Simulation summary

transition-state theory on r²SCAN+rVV10 gives the reaction ethanedithiol → HS* + C2H4* + HS* (in which further bonds part too; ethanedithiol = 1,2-ethanedithiol) on bare Cu(111) (0.88 nm² cell, gas at 10 Pa) (remark: this method missed its lab check on sticking probabilities; other bonds change too; with estimated vibrations) a common logarithm of the net per-site reaction rate in s⁻¹ at 150 °C, competition from other reactions ignored of 4.4, a common logarithm of the net per-site reaction rate in s⁻¹ at 250 °C, competition from other reactions ignored of 4.4, a common logarithm of the net per-site reaction rate in s⁻¹ at 350 °C, competition from other reactions ignored of 4.3 and a common logarithm of the net per-site reaction rate in s⁻¹ at 450 °C, competition from other reactions ignored of 3.8.